## intermediate 2 of Sn-O bond cleavage of Sn(OH)2F-OSn(OH)3, a cluster model of SnO2, by H2O2 in water with the O-O bond of H2O2 kept intact, 3 further explicit waters, etchant at 1 mol/L, a path on which the metal first binds the new group; at this point: with the bond whole and a new group other than water on the metal
B3LYP-D4/C-PCM results
interatomic distance r(Sn-O) for the bond to the departing group: 2.095 Å